First-principles data

| formula | symmetry | system | functional | remark | result |
|---|---|---|---|---|---|
| Hf2ZrSe4Te2 | Cm, No. 8 | keeping the Hf2TiSe4Te2 lattice | DFT-LDA | - | density of states within about 0.2 eV of the Fermi level 0.197 states/eV per atom |
| UMn2Ge2 | I4/mmm, No. 139 | +3.6% biaxial strain parallel to (001), zero out-of-plane strain | HSE | - | density of states within about 0.2 eV of the Fermi level 0.298 states/eV per atom; spin polarisation near the Fermi level -10.36 %; largest spin moment on one atom 4.181 μB |
| Ca2MgNi4Sn3 | P-4m2, No. 115 | - | r2SCAN-L | - | density of states within about 0.2 eV of the Fermi level 0.644 states/eV per atom |
| VRu4Ge3 | I4/mmm, No. 139 | - | GGA-PBEsol | - | density of states within about 0.2 eV of the Fermi level 0.499 states/eV per atom; largest spin moment on one atom 0.749 μB |
| CuCrTe2 | R-3m, No. 166 | under 4 GPa | TM | - | density of states within about 0.2 eV of the Fermi level 0.338 states/eV per atom; mean Fermi velocity 3.896 10⁵ m/s; spin polarisation near the Fermi level -27.40 %; largest spin moment on one atom 2.742 μB |
| cubic Laves phase YCo2 | - | biaxially strained by +1.6% in the (111) plane | r²SCAN | - | density of states within about 0.2 eV of the Fermi level 0.811 states/eV per atom; spin polarisation near the Fermi level -66.90 %; largest spin moment on one atom 1.511 μB |
| Ca2YTe3 | P-3m1, No. 164 | - | DFT-LDA | - | density of states within about 0.2 eV of the Fermi level 0.297 states/eV per atom; shear modulus (Hill average) 32.01 GPa; Young's modulus (Hill average) 79.99 GPa; elastic constant C11 93.82 GPa; elastic constant C12 26.46 GPa; elastic constant C13 38.96 GPa |
| MoCo2NiSi5 | Cm, No. 8 | uniaxial [001] strain of +1%, laterally clamped | GGA-PBEsol | - | density of states within about 0.2 eV of the Fermi level 0.178 states/eV per atom; energy relative to the unstrained cell 1.244 meV/atom; uniaxial stress, positive in tension 3.082 GPa |
| Ti3TaCN | Amm2, No. 38 | - | HSE | - | density of states within about 0.2 eV of the Fermi level 0.325 states/eV per atom |
| TiAu4 | I4/m, No. 87 | - | LAK | - | density of states within about 0.2 eV of the Fermi level 0.620 states/eV per atom |
| RhFe7 | Fm-3m, No. 225 | - | GGA-PBEsol | doubtful | density of states within about 0.2 eV of the Fermi level 1.510 states/eV per atom; spin polarisation near the Fermi level -9.75 % |
| Zr3Se5Te | R3, No. 146 | biaxially strained by -3% in the (0001) plane | GGA-PBEsol | - | density of states within about 0.2 eV of the Fermi level 0.156 states/eV per atom |